With r2SCAN+rVV10, we obtain for an m-ZrO2 (001) slab in vacuum (P21/c, 6 cation layers) (2 O replaced by NH on each surface per 27 Å² cell) (remark: not checked against measurements) a d_1,2 (cation layers numbered from the surface, mean of both surfaces) of 2.551 angstrom, a d_2,3 (cation layers numbered from the surface, mean of both surfaces) of 2.641 angstrom and a d_3,4 (cation layers numbered from the surface, mean of both surfaces) of 2.644 angstrom.